Simulation summary

At the CHGNet 0.3.0+D3(BJ) (machine-learned potential) level, CsKIn2F6 (R3) (+2.4% biaxial strain in the (10-10) plane, other dimensions held) shows a strain energy per atom of 3.735 meV atom⁻¹ and an average of the two in-plane principal stresses (tension taken as positive) of 1.267 GPa.

At the PET-MAD-S 1.6 (machine-learned potential) level, AgPtCu2 (P2/c) ((001) in-plane biaxial strain of -1%) shows a strain energy per atom of 2.453 meV atom⁻¹ and an average of the two in-plane principal stresses (tension taken as positive) of -2.881 GPa.

At the r²SCAN level, HgZn4S3Se2 (Imm2) (+2.4% biaxial strain in the (100) plane, other dimensions held) shows a strain energy per atom of 11.75 meV atom⁻¹ and an average of the two in-plane principal stresses (tension taken as positive) of 3.515 GPa.

According to PET-OMat-S (machine-learned potential), Ga6AlPSb6 (Imm2) (ε_biax = -3% in the (001) plane, all other strains zero) has a strain energy per atom of 19.14 meV atom⁻¹ and an average of the two in-plane principal stresses (tension taken as positive) of -3.839 GPa.

At the PBEsol level, In4BAs3Sb2 (R3m) ((11-20) in-plane biaxial strain of +0.5%) shows a strain energy per atom of 0.393 meV atom⁻¹ and an average of the two in-plane principal stresses (tension taken as positive) of 0.524 GPa.

At the PET-OMAD-S+D3(BJ) (machine-learned potential) level, AgCN (R3m) (+1% biaxial strain in the (11-20) plane, other dimensions held) (remark: doubtful: it relaxed to a cell whose proportions differ from the given one's by over 8%) shows a strain energy per atom of 2.852 meV atom⁻¹ and an average of the two in-plane principal stresses (tension taken as positive) of 2.672 GPa.

According to PET-OMat-S (machine-learned potential), HfFe5 (F-43m) (ε_biax = +2% in the (001) plane, all other strains zero) has a strain energy per atom of 11.59 meV atom⁻¹ and an average of the two in-plane principal stresses (tension taken as positive) of 7.035 GPa.

According to PET-OMat-S (machine-learned potential), Sc4As2SbSe (P2/m) ((001) in-plane biaxial strain of +2.4%) has a strain energy per atom of 9.605 meV atom⁻¹ and an average of the two in-plane principal stresses (tension taken as positive) of 2.908 GPa.

According to PET-OMat-S (machine-learned potential), FePt5 (C2/m) (-1% biaxial strain in the (100) plane) has a strain energy per atom of 2.151 meV atom⁻¹ and an average of the two in-plane principal stresses (tension taken as positive) of -2.340 GPa.

According to MACE-MPA-0 (machine-learned potential), MgCdCoAs2O8 (P1) (+0.8% biaxial strain in the (001) plane) has a strain energy per atom of 0.743 meV atom⁻¹ and an average of the two in-plane principal stresses (tension taken as positive) of 1.104 GPa.

At the SevenNet-0 (machine-learned potential) level, copper silver sulfide (Cmcm) ((001) in-plane biaxial strain of -1%) shows a strain energy per atom of 1.569 meV atom⁻¹ and an average of the two in-plane principal stresses (tension taken as positive) of -1.333 GPa.

At the PBEsol level, Pb4SnS4Te (I4mm) (+1% uniaxial strain along [100], other dimensions held) shows a strain energy per atom of 0.580 meV atom⁻¹ and a stress along the uniaxial loading direction (positive for tension) of 0.750 GPa.

According to PET-MAD-S 1.6 (machine-learned potential), Lu2Cr2C3 (C2/m) (ε_biax = +1.6% in the (100) plane, all other strains zero) has a strain energy per atom of 5.806 meV atom⁻¹ and an average of the two in-plane principal stresses (tension taken as positive) of 4.358 GPa.

At the PET-OMAD-S (machine-learned potential) level, La2OsRhSi4 (Amm2) (-2% axial strain in the [100] direction) shows a strain energy per atom of 3.349 meV atom⁻¹ and a stress along the uniaxial loading direction (positive for tension) of -2.929 GPa.

At the PET-OMat-S (machine-learned potential) level, Sc4TeSe5 (C2) (+2.4% axial strain in the [100] direction) shows a strain energy per atom of 2.682 meV atom⁻¹ and a stress along the uniaxial loading direction (positive for tension) of 1.463 GPa.

According to r2SCAN+D3(BJ), monoclinic benzene (C6H6) (P21/c) (+1.5% biaxial strain in the (001) plane) has a strain energy per atom of 0.152 meV atom⁻¹ and an average of the two in-plane principal stresses (tension taken as positive) of 0.185 GPa.

According to LDA, TaNbO5 (Pm) ((001) in-plane biaxial strain of +1.6%) has a strain energy per atom of 10.37 meV atom⁻¹ and an average of the two in-plane principal stresses (tension taken as positive) of 7.696 GPa.

At the rev-vdW-DF2 level, NbWSe2Te2 (P3m1) ((0001) in-plane biaxial strain of +1%) shows a strain energy per atom of 2.241 meV atom⁻¹ and an average of the two in-plane principal stresses (tension taken as positive) of 1.577 GPa.

According to SevenNet-l3i5 (machine-learned potential), Sr2Ta2O7 (Cmc21) (+1.5% uniaxial strain along [010]) has a strain energy per atom of 1.477 meV atom⁻¹ and a stress along the uniaxial loading direction (positive for tension) of 2.284 GPa.

According to PET-OMAD-S (machine-learned potential), V5Pd (C2/m) ((001) in-plane biaxial strain of -1.5%) has a strain energy per atom of 4.298 meV atom⁻¹ and an average of the two in-plane principal stresses (tension taken as positive) of -3.564 GPa.

According to PET-OMat-S (machine-learned potential), SrCaPb (Pnma) ([010]–[001] shear strain: +1.2%) has a strain energy per atom of 0.338 meV atom⁻¹ and a shearing stress (τ) of 0.247 GPa.

At the LDA level, SrHOF (P63mc) ([1-100]–[11-20] shear strain: +4.5%) shows a strain energy per atom of 0.888 meV atom⁻¹ and a shearing stress (τ) of 0.513 GPa.

At the HSE06 level, LaAlS3 (R-3c) (+3% axial strain in the [1-100] direction) shows a strain energy per atom of 4.176 meV atom⁻¹ and a stress along the uniaxial loading direction (positive for tension) of 2.362 GPa.

According to r2SCAN+rVV10, 3R graphite (carbon) (+1.5% axial strain in the [11-20] direction) has a strain energy per atom of 6.261 meV atom⁻¹ and a stress along the uniaxial loading direction (positive for tension) of 15.39 GPa.

At the r²SCAN level, Hg3Zn3SSe5 (P3m1) ((0001) in-plane biaxial strain of +3.6%) shows a strain energy per atom of 18.48 meV atom⁻¹ and an average of the two in-plane principal stresses (tension taken as positive) of 3.137 GPa.

At the PET-OMat-S (machine-learned potential) level, Ga3Al3N4P2 (P3m1) (-1.5% axial strain in the [11-20] direction) shows a strain energy per atom of 1.839 meV atom⁻¹ and a stress along the uniaxial loading direction (positive for tension) of -2.774 GPa.

According to PET-OMAD-S (machine-learned potential), LaAuGa6 (P4/mmm) ((001) in-plane biaxial strain of -1.5%) has a strain energy per atom of 2.336 meV atom⁻¹ and an average of the two in-plane principal stresses (tension taken as positive) of -1.089 GPa.

According to SOGGA, Pt5Cu2Al7 (Cmmm) (-1.6% biaxial strain in the (001) plane) (remark: doubtful) has a strain energy per atom of 4.473 meV atom⁻¹.

According to PET-OMAD-S (machine-learned potential), dinickel germanide (P63/mmc) (-0.8% axial strain in the [11-20] direction) has a strain energy per atom of 0.258 meV atom⁻¹ and a stress along the uniaxial loading direction (positive for tension) of -0.905 GPa.

According to rVV10, C5FeO5 (C2/c) (+1.2% biaxial strain in the (100) plane) has a strain energy per atom of 0.270 meV atom⁻¹ and an average of the two in-plane principal stresses (tension taken as positive) of 0.223 GPa.

According to PBEsol, CsNaOsO4 (I-4) (-1% axial strain in the [001] direction) has a strain energy per atom of 0.176 meV atom⁻¹ and a stress along the uniaxial loading direction (positive for tension) of -0.168 GPa.

At the MACE-MPA-0+D3(BJ) (machine-learned potential) level, LiO2Br (P42/ncm) ((001) in-plane biaxial strain of +2.4%) shows a strain energy per atom of 2.249 meV atom⁻¹ and an average of the two in-plane principal stresses (tension taken as positive) of 1.010 GPa.